DFT results

r2SCAN gives RaPt2S4 (P21/m) an E$_{hull}$ of 0.0 meV atom⁻¹, an energy of cohesion of 4.55 eV per atom, a mass density of 7.57 g/cm³ and an energy of formation including the spin-orbit interaction of -1.006 eV per atom.
r2SCAN+rVV10 predicts that Y3AlTe6 (Cmc21) has an E$_{hull}$ of 42 meV atom⁻¹, an energy of cohesion of 4.53 eV per atom, a mass density of 5.46 g/cm³ and an energy of formation including the spin-orbit interaction of -1.344 eV per atom.